strained cells' levels (r²SCAN, without spin-orbit coupling) predicts that sodium orthoantimonate in P2/c, No. 13 has an electron DP constant of 3.1 eV.